formula & symmetry & case & functional & result \\
\hline
orthorhombic SiTe2 (silicon ditelluride) & Ibam & (001) in-plane biaxial strain of -0.75% & r2SCAN+D3(BJ) & longest center-to-vertex distance in the Si coordination polyhedron 2.522 Å; (001) out-of-plane strain 0.050 % \\
orthorhombic SnSiGe2 & Pmm2 & - & r2SCAN meta-GGA & longest center-to-vertex distance in the Si coordination polyhedron 2.576 Å \\
alpha-SrSiO3 & C2/c & +3.6% biaxial strain in the (001) plane & r2SCAN meta-GGA & longest center-to-vertex distance in the Si coordination polyhedron 1.684 Å; (001) out-of-plane strain -2.922 % \\
orthorhombic SnSi3 & Pmma & -3% [001] uniaxial strain & r2SCAN meta-GGA & longest center-to-vertex distance in the Si coordination polyhedron 2.541 Å; strain averaged over the two transverse directions 0.901 % \\
monoclinic Zr2CoSi2 & C2/m & -2% [100] uniaxial strain & r2SCAN meta-GGA & longest center-to-vertex distance in the Si coordination polyhedron 2.839 Å; strain averaged over the two transverse directions 0.554 % \\
orthorhombic SiO2 (silica) & Ibam & (010) in-plane biaxial strain of -1.2% & r2SCAN meta-GGA & longest center-to-vertex distance in the Si coordination polyhedron 1.623 Å; (010) out-of-plane strain 0.494 % \\
NbMo4Si & Amm2 & +1% uniaxial strain along [001] & r2SCAN meta-GGA & longest center-to-vertex distance in the Si coordination polyhedron 3.226 Å; strain averaged over the two transverse directions -0.333 % \\
wurtz-stannite Ag2CdSiS4 & - & (010) in-plane biaxial strain of +1.2% & r2SCAN meta-GGA & longest center-to-vertex distance in the Si coordination polyhedron 2.149 Å; (010) out-of-plane strain -1.459 % \\
orthorhombic Si2CGe & Fmm2 & -2.4% [001] uniaxial strain & r2SCAN meta-GGA & longest center-to-vertex distance in the Si coordination polyhedron 1.920 Å; strain averaged over the two transverse directions 0.584 % \\
Co4HfNbSi4 & Cmmm & +1.6% uniaxial strain along [100] & r2SCAN meta-GGA & longest center-to-vertex distance in the Si coordination polyhedron 2.324 Å; strain averaged over the two transverse directions -0.347 % \\
orthorhombic TiMoGe2Si2 & Amm2 & - & r2SCAN meta-GGA & longest center-to-vertex distance in the Si coordination polyhedron 2.718 Å \\
orthorhombic SnSi7 & Amm2 & - & r2SCAN meta-GGA & longest center-to-vertex distance in the Si coordination polyhedron 2.534 Å \\
monoclinic Ag2SiSe3 & P2_1/c & -2.4% [010] uniaxial strain & HSE06 hybrid DFT & longest center-to-vertex distance in the Si coordination polyhedron 2.324 Å; strain averaged over the two transverse directions 0.936 % \\
HP1-silicon disulfide & P2_1/c & pressurized to 4 GPa & HSE06+D3 & longest center-to-vertex distance in the Si coordination polyhedron 2.116 Å; ΔV/V -16.03 % \\
FeB-type titanium monosilicide & Pnma & (001) in-plane biaxial strain of +1% & r2SCAN meta-GGA & longest center-to-vertex distance in the Si coordination polyhedron 2.760 Å; (001) out-of-plane strain -0.487 % \\
orthorhombic SiC (silicon carbide) & Imm2 & (001) in-plane biaxial strain of +1.5% & r2SCAN meta-GGA & longest center-to-vertex distance in the Si coordination polyhedron 1.957 Å; (001) out-of-plane strain -0.659 % \\